Crystal & Space group & Case & Functional & Interatomic distance of the most elongated Si-C neighbor pair at 0% applied biaxial strain [angstrom] & Interatomic distance of the most elongated Si-C neighbor pair at 0.8% applied biaxial strain [angstrom] & Interatomic distance of the most elongated Si-C neighbor pair at 2% applied biaxial strain [angstrom] & Interatomic distance of the most elongated Si-C neighbor pair at 4% applied biaxial strain [angstrom] & Interatomic distance of the most elongated Si-C neighbor pair at 6% applied biaxial strain [angstrom] & Interatomic distance of the most elongated Si-C neighbor pair at 8% applied biaxial strain [angstrom] \\
\hline
SiC & F-43m & in biaxial tension in (110), equal strains in the plane, free along its normal & r2SCAN & 1.886 & 1.899 & 1.919 & 1.955 & 1.992 & 2.033 \\